Calculated properties

orthorhombic tin monosulfide (Pnma), scheme: MBD-FI, parts: layers | HSE06+MBD-FI (on r2SCAN+rVV10's structures) | exfoliation energy E_exf from HSE06 with the MBD-FI dispersion correction: 33.1 meV/Å²